Computed values

DFT-LDA gives AlZr2C MAX phase (space group P63/mmc, #194) a cell volume per atom of 16.6 Å³ per atom. r2SCAN meta-GGA predicts that W3TaN4 (space group Amm2, #38) has a cell volume per atom of 10.3 Å³ per atom.